Simulation summary

At the r2SCAN level, N30Pt8Zr33 (P-1) shows a mass density of 9.06 g/cm³, a cohesion energy of 7.05 eV atom⁻¹ and a DOS(EF) of 0.23 per eV per atom.

At the r2SCAN level, alpha-Li2O shows a Fröhlich electron–LO-phonon coupling constant α for the conduction band of 1.98, a binding energy of the large electron polaron of 185.1 meV, a Fröhlich polaron mass for electrons of 0.767 m₀, a Fröhlich αh of 4.24, a Fröhlich polaron binding energy for holes of 410.2 meV and a large-polaron mass m_pol (holes) of 8.129 m₀.

At the DD-RSH-CAM with spin-orbit coupling level, Cs2F3O3SrTa (R3m) shows a theoretical smallest vertical gap relative to the band gap Eg, both from DD-RSH-CAM of 0.00 eV.

At the r2SCAN+rVV10 level, La2MgPtO6 (P21/c) shows a formation enthalpy of -2.83 eV atom⁻¹.